First-principles data

an isolated Cu adatom at an Ag-alloyed close-packed step edge on Cu(100) (Ag in alternate edge sites) was studied in transition-state theory on r²SCAN+rVV10 (remark: this method missed its lab check on barriers; the adatom is metastable, as it's lower once it enters or rearranges the surface; the added element's arrangement is assumed; the prefactor is assumed, and may be tenfold off), where its rate per path of descending the step by exchange (25 °C) equals 9.5e+07 s⁻¹, its rate per path of descending the step by exchange (100 °C) equals 7.9e+08 s⁻¹, its rate per path of descending the step by exchange (250 °C) equals 8.9e+09 s⁻¹ and its rate per path of descending the step by exchange (400 °C) equals 3.4e+10 s⁻¹.
Within transition-state theory on PBEsol with r²SCAN+rVV10's prefactor, a single Ni adatom at a close-packed step of Mo(110) (remark: the same calculation in r2SCAN+rVV10 missed its lab check on barriers; the prefactor is assumed, and may be tenfold off) is found to have a rate per path of descending the step by exchange (25 °C) of 0.00025 s⁻¹, a rate per path of descending the step by exchange (100 °C) of 0.36 s⁻¹, a rate per path of descending the step by exchange (250 °C) of 1500 s⁻¹ and a rate per path of descending the step by exchange (400 °C) of 150000 s⁻¹.
a single Rh adatom at an A-type step on Rh(111) with Cu in every other edge site was studied in transition-state theory on r²SCAN+rVV10 with PBEsol's prefactor (remark: this method missed its lab check on barriers; the program warned about an electronic state; the slab's magnetism may be an artefact; the added element's arrangement is assumed; the prefactor is assumed, and may be tenfold off), where its rate per path of descending the step by exchange (25 °C) equals 1.3e+08 s⁻¹, its rate per path of descending the step by exchange (100 °C) equals 9.2e+08 s⁻¹, its rate per path of descending the step by exchange (250 °C) equals 8.9e+09 s⁻¹ and its rate per path of descending the step by exchange (400 °C) equals 3.1e+10 s⁻¹.
Within transition-state theory on PBEsol, a single Ru adatom at a B step (with a triangular microfacet), with W in every third site of its edge, of Ru(0001) (remark: the same calculation in r2SCAN+rVV10 missed its lab check on barriers; the added element's arrangement is assumed; the prefactor is assumed, and may be tenfold off) is found to have a rate per path of descending the step by exchange (25 °C) of 0.026 s⁻¹, a rate per path of descending the step by exchange (100 °C) of 18 s⁻¹, a rate per path of descending the step by exchange (250 °C) of 32000 s⁻¹ and a rate per path of descending the step by exchange (400 °C) of 2e+06 s⁻¹.
Within transition-state theory on RPBE with r²SCAN+rVV10's prefactor, a single Ir adatom at an A-type step on Ir(111) with Sn in every other edge site (remark: the same calculation in r2SCAN+rVV10 missed its lab check on barriers; the adatom is metastable, as it's lower once it enters or rearranges the surface; the added element's arrangement is assumed; the prefactor is assumed, and may be tenfold off; only a scale, as the barrier is under 3 kT) is found to have a rate per path of descending the step by exchange (25 °C) of 1.2e+11 s⁻¹, a rate per path of descending the step by exchange (100 °C) of 2.2e+11 s⁻¹, a rate per path of descending the step by exchange (250 °C) of 4.2e+11 s⁻¹ and a rate per path of descending the step by exchange (400 °C) of 6.2e+11 s⁻¹.
Within transition-state theory on RPBE, a single Ni adatom at a type-A step edge (square microfacet) of Co(0001) (remark: the same calculation in r2SCAN+rVV10 missed its lab check on barriers; the prefactor is assumed, and may be tenfold off) is found to have a rate per path of descending the step by exchange (25 °C) of 130000 s⁻¹, a rate per path of descending the step by exchange (100 °C) of 3.7e+06 s⁻¹, a rate per path of descending the step by exchange (250 °C) of 1.8e+08 s⁻¹ and a rate per path of descending the step by exchange (400 °C) of 1.5e+09 s⁻¹.
Within transition-state theory on r²SCAN+rVV10, a single Cu adatom at a type-A step edge (square microfacet) of Al(111) (remark: this method missed its lab check on barriers; the prefactor is assumed, and may be tenfold off; only a scale, as the barrier is under 3 kT) is found to have a rate per path of descending the step by exchange (25 °C) of 2.2e+12 s⁻¹, a rate per path of descending the step by exchange (100 °C) of 2.2e+12 s⁻¹, a rate per path of descending the step by exchange (250 °C) of 2.3e+12 s⁻¹ and a rate per path of descending the step by exchange (400 °C) of 2.3e+12 s⁻¹.